First-principles data

formula & symmetry & case & theory & ΔEf [eV] \\
\hline
Se₈TaW₃ & Pmm2 & Wᵢ⁰ center, 24-atom cell, chemical potentials of the pure elements & PBE+D3(BJ) & 2.81 \\